Calculated properties

Calculations on ScCo3Al2 in P4/mmm with DFT (PBEsol) yield a bulk modulus B0 of 167 GPa. Calculations on HfZrZn in P6₃/mmc, No. 194 with r2SCAN+rVV10 yield a ΔHf of -0.1 eV/atom. In experiments on unstrained Ni2B (I4/mcm), the band gap is 0 eV (metallic, no gap). Calculations on Ni₂B in I4/mcm, No. 140 (biaxially strained by -1% in the (001) plane) with v2-sregTM yield a calculated bandgap energy of 0.0 eV. With DFT (r2SCAN), we obtain for YHfAu₂Ge₂ in P-3m1, No. 164 (remark: doubtful: it relaxed to a cell whose proportions differ from the given one's by over 8%) a ΔHf of -0.6 eV/atom. With rVV10, we obtain for CdI2-type HfS₂ a lowest ω_opt(Γ) (< 0 if imaginary) of 136.4 cm^-1, an isotropic average of the lattice thermal conductivity tensor at 300 K of 10.36 W/m·K, a κ_lat ⊥ c at 300 K of 13.98 W/m·K, a lattice contribution to the c-axis thermal conductivity at 300 K of 3.120 W/m·K and a κl,avg (300 K, no isotope scattering) of 10.42 W/m·K. With EV93, we obtain for Rb₂SeCl₄I₂ in I4/mmm, No. 139 a mean clamped-ion dielectric constant of 4.119 and a mean long-wavelength refractive index of 2.030. Calculations on Mg₄Te₃O in P-43m, No. 215 with DFT (PBEsol) (remark: doubtful: the gap is so narrow that the bands may be crossed or inverted) yield a calculated bandgap energy of 0.1 eV. With MVS, we obtain for δ-Pd2Al3 in P-3m1 (+2% biaxial strain in the (11-20) plane) a mean density of states in a window of roughly ±0.2 eV centred on EF of 0.224 states/eV per atom. With hybrid DFT (HSE06), we obtain for Ag₂InBS₄ in I-4, No. 82 an a-axis lattice constant of 5.672 Å, a lattice parameter c of 10.10 Å, a density of 4.801 g/cm3, a ⟨dNN⟩ of 2.165 Å and a mean separation ⟨d⟩ between silver and its 4 closest neighbors of 2.582 Å. With DFT (PBEsol), we obtain for NaLi2F3 in Immm a volume per atom of 10 Å^3/atom. Calculations on RbTaOBr₄ in C2, No. 5 with rVV10 yield a volume per atom of 28 Å^3/atom. Calculations on Hf₂Ti₂CN₃ in Pmmm, No. 47 with PBEsol+DMFT yield a long-time d-shell moment in the paramagnet (maximum over sites) of 0.085 μ_B, a largest unscreened (instantaneous) d-shell local moment of 1.463 μ_B and an effective mass enhancement of 1.131. Calculations on ZrTi₂CuN in P4/mmm, No. 123 with rev-vdW-DF2 yield a mean density of states in a window of roughly ±0.4 eV centred on EF of 0.790 states/eV per atom. With r2SCAN+D3(BJ), we obtain for WZ InP (sheared by +3% between the [11-20] and [0001] axes) a strain energy per atom of 2.003 meV per atom and a shear stress of 0.842 GPa. Calculations on ZrPtAg in I4mm (on the lattice of TiPtAg) with MACE-MPA-0 (machine-learned potential) (remark: without LO-TO splitting) yield an ω_max(Γ) of 231 cm^-1. With DFT (PBEsol), we obtain for D019 WCo3 in P63/mmc (-3% biaxial strain in the (0001) plane) a calculated bandgap energy of 0.0 eV. Calculations on In₅As₄Sb in I-4m2, No. 119 with hybrid DFT (HSE06) yield a calculated bandgap energy of 0.2 eV. Calculations on Ir₄S₃OCl₄ in P3m1, No. 156 with rVV10 yield a ΔHf of -0.5 eV/atom. With DFT (LDA), we obtain for B2 CoAl in Pm-3m, No. 221 a mean density of states in a window of roughly ±0.2 eV centred on EF of 0.506 states/eV per atom and a Fermi velocity averaged over the Fermi surface of 3.103 10⁵ m/s. Calculations on Nb6IrPt in Pm-3 with DFT (PBEsol) yield a ΔHf of -0.4 eV/atom. With DFT (LDA), we obtain for Ga₂AlAsSb₂ in I-4m2, No. 119 a mean density of states in a window of roughly ±0.2 eV centred on EF of 0.365 states/eV per atom. With DFT (r2SCAN), we obtain for MgSc₂O₄ in Fd-3m, No. 227 an isotropic average of the lattice thermal conductivity tensor at 300 K of 24.67 W/m·K and a κl,avg (300 K, no isotope scattering) of 24.87 W/m·K. With DFT (r2SCAN), we obtain for CsKAl₂Pb₂ in P4mm, No. 99 a lowest ω_opt(Γ) (< 0 if imaginary) of 20.43 cm^-1. Calculations on Sr4Au4BiSb3 in P-43m with DFT (r2SCAN) yield a calculated bandgap energy of 0.0 eV.